When the ordered ZnS0.5Se0.5(11-20) surface in #160 (3.9 Å film) is calculated with LDA, the electron affinity is 3.61 eV.

We ran PBE on the HfGeTe4(110) surface in #36 (11.5 Å film) and found that its electron affinity is 4.10 eV.

We ran HSE06@PBE on the ordered Hf0.5Zr0.5O2(010) surface in #59 (3.6 Å film) and found that its electron affinity is 1.88 eV.

When a film, in (11-20) orientation, of AlN (about 8 Å thick, with Ga for the outermost Al) is calculated with PBE, the electron affinity is 3.62 eV.

When the Cd2ZnSTe2(11-20) surface in #156 (6.5 Å film) is calculated with PBEsol, the electron affinity is 3.83 eV.

We ran PBE0@PBE on the (110) surface of schiavinatoite (BNbO4) (4.4 Å film) and found that its electron affinity is 4.26 eV.

We ran PBE on the (11-20) surface of SnSi2Ge3 in P3m1 (6.1 Å film, hydrogen-capped) and found that its electron affinity is 3.22 eV.

When the ordered PbS0.5Se0.5(100) surface in #129 (6.4 Å film) is calculated with TPSS, the electron affinity is 3.74 eV.

We ran PBE0@PBE on an atomically thin sheet of BiSbSe2Te in #12 (1 layer) and found that its electron affinity is 4.22 eV.

We ran LAK on an atomically thin sheet of Al4TeSeS2 (remark: doubtful) and found that its electron affinity is 3.49 eV.

We ran PBEsol on the (001) surface of SiGe in Pmma (16.6 Å film, hydrogen-capped) and found that its electron affinity is 3.86 eV.

We ran PBE on the zinc blende Sn0.5Ge0.5(110) surface (4.4 Å film, hydrogen-capped) and found that its electron affinity is 3.53 eV.